Simulation summary

At the r²SCAN+rVV10 level, the reaction Si-O + NH3 → Si-NH2 + H-O of one molecule with one Si-O bond in amorphous La2Si2O7 (at one 1.63 Å bond picked for a low transition state, with the attacked Si bonded to 4 O, and the leaving O to 1 Si and 2 La at angles of 100° and 130° to the bond, at the transition state) (remark: a learned potential made the glass; other bonds change too; the highest of 3 saddles) shows a Si(attacked)–O(leaving) distance of 1.82 angstrom, an internuclear distance r between the attacked silicon and the nitrogen of the attacking molecule of 2.28 angstrom, a distance d(N–H) between the molecule's N and the H being transferred of 2.52 angstrom and a leaving O–transferred H separation of 0.97 angstrom. At the r²SCAN+rVV10 level, the reaction Si-OH + H2S → Si-SH + H2O of one molecule with one Si-OH bond in a-SiO2 with OH:Si = 1:6 (Si36O75H6 cell) (at one 1.61 Å bond picked as typical, with the attacked Si bonded to 4 O, and the leaving O to 1 H and 1 Si at an angle of 120° to the bond, with the molecule beside it, before it reacts) (remark: the glass is a bond-switching model) shows a Si(attacked)–O(leaving) distance of 1.60 angstrom, an internuclear distance r between the attacked silicon and the sulfur of the attacking molecule of 4.06 angstrom, a distance d(S–H) between the molecule's S and the H being transferred of 1.34 angstrom and a leaving O–transferred H separation of 3.21 angstrom. According to r²SCAN+rVV10, the reaction Si-O + HF → Si-F + H-O of one molecule with one Si-O bond in amorphous phase of Y2Si2O7 (transition state for attack on a representative 1.67 Å Si–O bond, attacked Si coordinated by 4 O, leaving O by 2 Si at 123° to that bond) (remark: a learned potential made the glass; other bonds change too; the highest of 2 saddles; the H passes by way of another atom; a higher saddle may lie on the way) has a Si(attacked)–O(leaving) distance of 2.23 angstrom, an internuclear distance r between the attacked silicon and the fluorine of the attacking molecule of 1.74 angstrom, a distance d(F–H) between the molecule's F and the H being transferred of 2.12 angstrom and a leaving O–transferred H separation of 0.97 angstrom. At the r²SCAN+rVV10 level, the reaction Si-O + CH3OH → Si-OCH3 + H-O of one molecule with one Si-O bond in borophosphosilicate glass with three B and two P to 14 Si (modelled as Si28B6P4O75) (at one 1.61 Å bond picked as typical, with the attacked Si bonded to 4 O, and the leaving O to 2 Si at an angle of 137° to the bond, in the product) (remark: the glass is a bond-switching model) shows a Si(attacked)–O(leaving) distance of 4.19 angstrom, an internuclear distance r between the attacked silicon and the oxygen of the attacking molecule of 1.62 angstrom, a distance d(O–H) between the molecule's O and the H being transferred of 2.89 angstrom and a leaving O–transferred H separation of 0.97 angstrom. At the r²SCAN+rVV10 level, the reaction Si-O + H2 → Si-H + H-O of one molecule with one Si-O bond in amorphous phase of Hf2Si2O5N2 (at one 1.61 Å bond picked for a low transition state, with the attacked Si bonded to 3 O and 1 N, and the leaving O to 1 Si and 1 Hf at an angle of 97° to the bond, with the molecule beside it, before it reacts) (remark: a learned potential made the glass; other bonds change too) shows a Si(attacked)–O(leaving) distance of 1.61 angstrom, a r(Si_attacked–H_mol) for the molecule's attacking atom of 3.80 angstrom, an internuclear distance r between the attacking and transferred H atoms of the molecule of 0.77 angstrom and a leaving O–transferred H separation of 1.76 angstrom.